Simulation summary

* diamond cubic elemental silicon (space group Fd-3m, no. 227), complex of a substitutional Zn atom and Cu in an interstitial position, charge 0, spin 1/2, about Cs symmetry, nucleus: Cu with 1 Zn at 2.32 Å and 7 Si at 2.52 to 2.89 Å, part of the defect, 2.53 Å from the atom with the most spin: PBEsol on HSE06 geometries (remark: transition-metal guests' couplings missed their lab check; the orbital term is left out, and may be large) ⁶³Cu anisotropic hyperfine constant b (A∥ = a + 2b) -16.9 MHz
* wurtzite zinc monoxide, Cu substitutional on Zn, charge +1, spin 1, about C1 symmetry, nucleus: Cu with 4 O at 1.88 to 1.91 Å, part of the defect and with the most spin: DD-PBE0 on HSE06 geometries (remark: transition-metal guests' couplings missed their lab check; the orbital term is left out, and may be large) ⁶³Cu anisotropic hyperfine constant b (A∥ = a + 2b) -40.9 MHz
* alpha-quartz SiO2 (space group P3221), C on Si's site next to interstitial Cu, charge 0, spin 1/2, about C2 symmetry, nucleus: Cu with 2 O at 1.78 Å and 1 C at 1.91 Å, part of the defect and with the most spin: PBEsol on HSE06 geometries (remark: transition-metal guests' couplings missed their lab check; the orbital term is left out, and may be large) ⁶³Cu anisotropic hyperfine constant b (A∥ = a + 2b) -190 MHz